Simulation summary

## Rh(CH2CHCH2)(CO)2* → Rh(CH2CHCH2)(CO)* + CO* on Rh(111) precovered with 7.9 O atoms/nm², 1.01 nm² surface supercell
rev-vdW-DF2 results
remark: the saddle has no imaginary mode on a rigid slab; the layer rearranges into a higher form than its reference, and a lower one may exist; the search may have missed a lower arrangement of the layer
Rh-C distance in the transition state (breaking bond): 3.48 Å
net Bader charge on the adsorbate in the transition state: 0.26 e
zero-point correction to the forward barrier: -0.01 eV